{"compound": "gaseous SiMe(NHMe)", "system": "name: methyl(methylamido)silicon", "method": "CCSD(T)//ωB97X-D3(BJ)", "remark": "not checked against measurements", "ionisation energy (vertical) [eV]": 8.25, "adiabatic ionization energy [eV]": 7.80}
{"compound": "gaseous ZnEt(SH)", "system": "name: ethyl(sulfanyl)zinc", "method": "PBE0-D3(BJ)//ωB97X-D3(BJ)", "remark": "not checked against measurements", "ionisation energy (vertical) [eV]": 9.21, "adiabatic ionization energy [eV]": 8.88, "adiabatic electron affinity (AEA) [eV]": 0.11, "negative-ion vertical detachment energy [eV]": 0.97}
{"compound": "gaseous SiH(NHtBu)", "system": "name: (tert-butylamido)hydridosilicon", "method": "B2GP-PLYP-D3(BJ)//ωB97X-D3(BJ)", "remark": "not checked against measurements", "ionisation energy (vertical) [eV]": 8.24, "adiabatic ionization energy [eV]": 7.81}
{"compound": "gaseous GeMe2Cl2", "system": "name: dichlorodimethylgermane", "method": "B2GP-PLYP-D3(BJ)//ωB97X-D3(BJ)", "remark": "not checked against measurements", "ionisation energy (vertical) [eV]": 10.59, "adiabatic ionization energy [eV]": 10.06, "adiabatic electron affinity (AEA) [eV]": 0.58, "negative-ion vertical detachment energy [eV]": 2.61}
{"compound": "gaseous Bi(OH)3", "system": "name: trihydroxobismuth", "method": "ωB97M-V//ωB97X-D3(BJ)", "remark": "not checked against measurements", "ionisation energy (vertical) [eV]": 10.55, "adiabatic ionization energy [eV]": 9.96, "adiabatic electron affinity (AEA) [eV]": 0.62, "negative-ion vertical detachment energy [eV]": 2.31}
{"compound": "gaseous SiOCl(OH)", "system": "name: chloro(hydroxo)oxosilicon", "method": "PBE0-D3(BJ)//ωB97X-D3(BJ)", "remark": "not checked against measurements", "ionisation energy (vertical) [eV]": 10.99, "adiabatic ionization energy [eV]": 10.41, "vertical electron affinity [eV]": 0.24, "adiabatic electron affinity (AEA) [eV]": 1.31, "negative-ion vertical detachment energy [eV]": 2.68}
{"compound": "gaseous BaF", "system": "name: barium monofluoride", "method": "ωB97M-V//ωB97X-D3(BJ)", "remark": "not checked against measurements", "ionisation energy (vertical) [eV]": 4.68, "adiabatic ionization energy [eV]": 4.65, "vertical electron affinity [eV]": 0.76, "adiabatic electron affinity (AEA) [eV]": 0.79, "negative-ion vertical detachment energy [eV]": 0.80}
{"compound": "gaseous WBr2", "system": "name: tungsten dibromide", "method": "B2GP-PLYP-D3(BJ)//ωB97X-D3(BJ)", "remark": "not checked against measurements", "ionisation energy (vertical) [eV]": 7.95, "adiabatic ionization energy [eV]": 7.75, "vertical electron affinity [eV]": 1.84}